DFT results

Compound  Space group  System  Theory  Remark  Result
zinc-blende GaAs  F-43m  Hg on Ga's site, charge -1, atom: Ga with 4 As at 2.41 to 2.46 Å, 4.0 Å from the defect  PBEsol ΔSCF on r2SCAN geometries  such values missed their lab check, which had only other elements; one k-point can split like atoms by about 0.3 eV  ΔEB(Ga 2p) relative to the perfect crystal -0.27 eV
amorphous multicomponent oxide with In, Ga and Zn cations in a mole ratio of 2:3:1  -  Ga atom (neighbours O at 1.83, 1.86 and 1.89 Å; H at 1.62 Å; nearest metal Ga at 2.81 Å; 1.62 Å from the defect) at an O vacancy with one H 3.4 Å away (charge -1; as H on metal; the missing O was bonded to 2 In, 1 Ga and 1 Zn; the metals nearest to the vacant site are In at 1.5 Å, In at 1.8 Å, In at 2.6 Å, In at 2.8 Å and Ga at 3.4 Å)  LAK ΔSCF on r2SCAN geometries  not checked against measurements; a learned potential made the glass; metals trap two of the electrons, and in HSE06 such forms are almost never as stable as charge +1; without the cell's charged background, about 0.2 eV higher per unit of positive charge  Ga 2p core-level shift (CLS) from the mean Ga binding energy in the pristine film -0.20 eV
amorphous indium-gallium oxide (1:5 In:Ga)  -  Ga atom (neighbours O at 1.85, 1.86, 1.90 and 2.21 Å; H at 1.67 Å; nearest metal Ga at 2.94 Å; 1.67 Å from the defect) at an O vacancy holding two H (charge 0; as two H on metals; the missing O was bonded to 3 Ga; nearest metals Ga at 1.9 Å, Ga at 1.9 Å, Ga at 2.1 Å, Ga at 3.1 Å and Ga at 3.6 Å)  r2SCAN ΔSCF  not checked against measurements; a learned potential made the glass  Ga 2p core-level shift (CLS) from the mean Ga binding energy in the pristine film -0.20 eV
amorphous multicomponent oxide with In, Ga and Zn cations in a mole ratio of 3:2:1  -  Ga atom (neighbours O at 1.81, 1.85, 1.98 and 2.30 Å; H at 1.66 Å; nearest metal In at 3.26 Å; 1.66 Å from the defect) at an O vacancy holding one H (charge -1; as H on metal; the missing O was bonded to 2 In, 1 Ga and 1 Zn; nearest metals Zn at 1.8 Å, Ga at 2.0 Å, In at 2.2 Å, In at 2.6 Å and In at 3.3 Å)  r2SCAN ΔSCF  not checked against measurements; a learned potential made the glass; it may ionize in a larger cell; metals trap two of the electrons, and in HSE06 such forms are almost never as stable as charge +1; includes a lasting rearrangement of the glass; without the cell's charged background, about 0.2 eV higher per unit of positive charge  Ga 2p core-level shift (CLS) from the mean Ga binding energy in the pristine film 0.17 eV